Simulation summary

Q: What does r2SCAN+D3(BJ) give for Ru2AgAu3O10 (space group Pmm2) (remark: doubtful: the cell and its end members may not have kept one structure)?
A: The RuAg2O5–RuAu2O5 mixing energy (I4mm endmembers as reference) is -30.72 meV per atom.